{"compound": "cubic KZnF₃", "experiment": "refractive index = 1.53 (at 589 nm)", "method": "DFT (LDA)", "remark": "of the electrons alone, at long wavelengths", "refraction index": 1.57, "birefringence Δn": 0.000}
{"compound": "BaGa₂Ge₂O₈", "space_group": "P2₁/c", "method": "r²SCAN0", "remark": "of the electrons alone, at long wavelengths", "refraction index": 1.63, "birefringence Δn": 0.0191}
{"compound": "LiMgVO₄", "space_group": "Cmcm", "method": "PBE+D3", "remark": "of the electrons alone, at long wavelengths", "refraction index": 1.90, "birefringence Δn": 0.0228}
{"compound": "ceria (CeO₂)", "experiment": "refractive index = 2.31 (at 589 nm)", "method": "hybrid DFT (HSE06)", "remark": "of the electrons alone, at long wavelengths", "refraction index": 2.39, "birefringence Δn": 0.000}
{"compound": "scheelite-type KIO₄", "experiment": "refractive index = 1.6205 (tetragonal, at 589 nm)", "method": "DFT-PBEsol", "remark": "of the electrons alone, at long wavelengths", "refraction index": 1.69, "birefringence Δn": 0.0442}
{"compound": "CdCl2-type CoCl₂", "space_group": "R3̄m", "system": "structure relaxed with r2SCAN+D3", "experiment": "refractive index = 1.51 (at 630 nm)", "method": "hybrid DFT (HSE06)", "remark": "on the structure from r²SCAN+D3, of the electrons alone, at long wavelengths", "refraction index": 1.85, "birefringence Δn": 0.199}
{"compound": "pyromorphite (Pb₅(PO₄)₃Cl)", "experiment": "refractive index = 2.058 (pyromorphite, at 589 nm), size of the birefringence = 0.012 (pyromorphite, at 589 nm)", "method": "DFT-PBEsol", "remark": "of the electrons alone, at long wavelengths", "refraction index": 2.12, "birefringence Δn": 0.00228}
{"compound": "wurtzite CdSe", "experiment": "refractive index = 2.42 (wavelength above 8 um), size of the birefringence = 0.019 (single crystal, positive (ne > no))", "method": "PBE+D3", "remark": "of the electrons alone, at long wavelengths", "refraction index": 2.75, "birefringence Δn": 0.0128}
{"compound": "trirutile ZnTa₂O₆", "method": "revPBE+D3", "remark": "of the electrons alone, at long wavelengths", "refraction index": 2.35, "birefringence Δn": 0.0776}
{"compound": "Na₃AlF₆", "space_group": "P2₁/c", "experiment": "refractive index = 1.338, size of the birefringence = 0.001 (cryolite, single crystal, at 589 nm)", "method": "r²SCAN0", "remark": "of the electrons alone, at long wavelengths", "refraction index": 1.33, "birefringence Δn": 0.00152}
{"compound": "orthorhombic CuGeO₃", "system": "structure optimized with r2SCAN+rVV10+U", "method": "r²SCAN+U+rVV10 with independent particles and HSE06's gap, at long wavelengths", "refraction index": 1.89, "birefringence Δn": 0.131}
{"compound": "1T-ZrS₂", "experiment": "refractive index = 3.14 (at 589 nm, middle principal value)", "method": "DFT (LDA)", "remark": "of the electrons alone, at long wavelengths", "refraction index": 3.36, "birefringence Δn": 0.894}